DFT results

| Compound | Case | Method | Remark | E<sub>diss</sub> at 0 K [eV] |
|---|---|---|---|---|
| the gas-phase dissociation ZrF3(NMe2)⁻ → ZrF2(NMe2) + F⁻ | - | ωB97M-V//ωB97X-D3(BJ) | not checked against measurements | 3.56 |
| RuF2(CO)2⁻(g) → RuF(CO)2(g) + F⁻(g) | - | ωB97M-V//ωB97X-D3(BJ) | not checked against measurements | 3.22 |
| gas-phase dissociation mmp⁺ (rearranged) → CH3OCH2C(CH3)2 + O⁺ | parent molecule: 1-methoxy-2-methyl-2-propoxyl radical | ωB97M-V//ωB97X-D3(BJ) | not checked against measurements; unsure, as CCSD(T) disagrees | 12.35 |
| gas-phase dissociation GaH3(thf)⁺ → GaH3 + THF⁺ | thf: tetrahydrofuran | ωB97M-V//ωB97X-D3(BJ) | not checked against measurements | 1.24 |